Simulation summary

Li2CdSiS4 [I-4], uniaxial [001] strain of -3%, laterally clamped by PBE => lowest ω_opt(Γ) (< 0 if imaginary) 86.15 cm-1, average high-frequency dielectric constant 4.670
MgHgSeTe [P3m1] by r2SCAN => lowest ω_opt(Γ) (< 0 if imaginary) 32.56 cm-1
ordered Si0.5Ge0.5 [P3m1], +1.2% isotropic strain within the (0001) plane by PBEsol => lowest ω_opt(Γ) (< 0 if imaginary) 63.48 cm-1
ordered Hg0.5Zn0.5Se [P3m1] by PBEsol => lowest ω_opt(Γ) (< 0 if imaginary) 29.59 cm-1
HfSi3C4 [R3m], on the lattice of TiSi3C4 by PBEsol => lowest ω_opt(Γ) (< 0 if imaginary) 11.87 cm-1
Mg2AsCl [P3m1], -2.4% isotropic strain within the (0001) plane by PBE+D3(BJ) => lowest ω_opt(Γ) (< 0 if imaginary) 96.24 cm-1
2H-InAs, +2.25% shear deformation between [1-100] and [11-20] by PET-MAD-S 1.6 (machine-learned potential) => lowest ω_opt(Γ) (< 0 if imaginary) 47.16 cm-1
1T-TiS2 [P-3m1], +1% biaxial strain in the (0001) plane by GFN1-xTB (tight binding) (remark: doubtful: it relaxed to a cell whose proportions differ from the given one's by over 8%) => lowest ω_opt(Γ) (< 0 if imaginary) 217.8 cm-1
Co3PtSi4 [R3] by PET-OMat-S (machine-learned potential) => lowest ω_opt(Γ) (< 0 if imaginary) 99.38 cm-1
RbNbSe3 [Amm2] by PBEsol => lowest ω_opt(Γ) (< 0 if imaginary) 55.33 cm-1
ordered Cd0.25Zn0.75S [P3m1] by Stillinger-Weber (force field) => lowest ω_opt(Γ) (< 0 if imaginary) 58.22 cm-1
WMoS2Te2 [P-6m2] by PET-OMAD-S+D3(BJ) (machine-learned potential) => lowest ω_opt(Γ) (< 0 if imaginary) 37.40 cm-1
ordered Sn0.5Ge0.5O2 [Cmmm], +2% isotropic strain within the (001) plane by PBE+D3(BJ) => lowest ω_opt(Γ) (< 0 if imaginary) 119.5 cm-1
RbBiO2 [R-3m] by MACE-MPA-0 (machine-learned potential) => lowest ω_opt(Γ) (< 0 if imaginary) -80.94 cm-1
Cd6S5Se [P3m1] by SevenNet-0 (machine-learned potential) => lowest ω_opt(Γ) (< 0 if imaginary) 20.98 cm-1
ordered In0.5Ga0.5S [R3m] by PBEsol+D3 => lowest ω_opt(Γ) (< 0 if imaginary) 59.13 cm-1